{"compound": "diantimony triselenide", "space_group": "Pnma, no. 62", "system": "two-dimensional crystal, 3 layers", "method": "MACE-MPA-0+D3(BJ) (machine-learned potential)", "energy of cleavage [J/m2]": 0.50}
{"compound": "Ag2 Sc1", "system": "film with its surfaces parallel to the (001) planes, about 14 Å thick, with Au for the outermost Ag", "method": "DFT-LDA", "DOS near E_F (about ±0.2 eV) [states/eV per atom]": 0.712}
{"compound": "Ge2Sb2S5", "space_group": "P-3m1", "system": "sheet, 2 layers", "method": "rev-vdW-DF2", "energy of cleavage [J/m2]": 0.30}
{"compound": "ordered LiBr₀.₂₅Cl₀.₇₅", "space_group": "Pm-3m, no. 221", "method": "PET-OMat-S+D3(BJ) (machine-learned potential)", "ΔH_mix relative to LiCl (Fm-3m) and LiBr (Fm-3m) [meV per atom]": 12.67}